DFT results

| Crystal | Space group | System | Theory | Calculated bandgap [eV] |
|---|---|---|---|---|
| CaYPd2Sn2 | P-3m1 | - | hybrid DFT (HSE06) | 0.00 |
| monoclinic Mg8TiSi3S16 | Pm | - | DFT (r2SCAN) | 2.38 |
| C18H8N4O2 | P21/c | at 4 GPa | DSH | 2.29 |
| tetragonal YAg2Ga2 | I4/mmm | 10 GPa | WC | 0.00 |